Calculated properties

1. triclinic C11H16Cl2N2OPdS (space group P-1): r2SCAN+rVV10 electric field gradient (EFG) Vzz at oxygen nuclei -18.9 ×10²¹ V/m², EFG asymmetry (O) 0.83, size of the O NMR quadrupolar coupling CQ 11.7 MHz, frequency of the uppermost O NQR line 3.18 MHz, electric field gradient (EFG) Vzz at sulfur nuclei -15.9 ×10²¹ V/m², EFG asymmetry (S) 0.78
2. orthorhombic Ni3Pt (space group Pmm2): DFT (r2SCAN) C_abs/V of a small sphere in water (400–700 nm) 14 μm²/μm³, C_abs/V of a small sphere in water (700–1350 nm) 3.2 μm²/μm³